Simulation summary

Compound & Space group & Method & Result \\
\hline
Ti$_2$NiCu$_3$ & #70 & r²SCAN & ε$_2$^inter(3 eV) 14; ε$_2$^inter(5 eV) 9.6 \\
ZnFeGeO$_4$ & #91 & r2SCAN+U & formation energy per atom -1.8 eV/atom \\
rhenium monosilicide & #198 & r²SCAN & ε$_2$^inter(3 eV) 13; ε$_2$^inter(5 eV) 11 \\
Y3Ni7Zn2 & R-3m & r²SCAN & R(450 nm) 54 %; R(550 nm) 60 %; R(633 nm) 64 %; R(650 nm) 64 % \\